Calculated properties

Formula  Method  Remark  log10 kf(200 °C) in s⁻¹  log10 kf(300 °C) in s⁻¹  log10 kf(400 °C) in s⁻¹  300 °C reverse rate constant per site at unit coverages, log10(k/s⁻¹)
SiCl3(ads) → SiCl2(ads) + Cl(ads) on the Mo(111) surface  harmonic transition-state theory on RPBE//rev-vdW-DF2  further bonds break past the saddle  10.9  11.3  11.6  5.2